Formula, Symmetry, System, Theory, Remark, Result
Rb3SbF6, R3, -2% biaxial strain in the (0001) plane, DFT (PBEsol), doubtful, direction-averaged hole mass m_h (harmonic mean) 4.639 m_0
VBaAs2O8, C2/m, -, hybrid DFT (HSE06), -, calculated electronic band gap 2.79 eV